First-principles data

[r2SCAN meta-GGA] Ge2Sc(061) surface (#63): E_surf = 1.01 J/m²